Simulation summary

## the aqueous cleavage of the Ge-O bond of GeF3-OSi(OH)3 (a cluster model of a silicate of Ge) by OH⁻, 3 further explicit waters, etchant at 1 mol/L, associative path
LC-ωPBE-D3(BJ)/SMD//B3LYP-D4 results
remark: this method missed its lab check
Gibbs energy change from the separated reactants to the fifth intermediate (adduct) at 25 °C: -101.5 kJ/mol
Gibbs energy ΔG of transition state 6 (germanium–oxygen bond cleavage) at 25 °C referenced to the reactants at infinite separation: -97.7 kJ/mol
product-complex free energy at 25 °C, referenced to the free reactants: -119.2 kJ/mol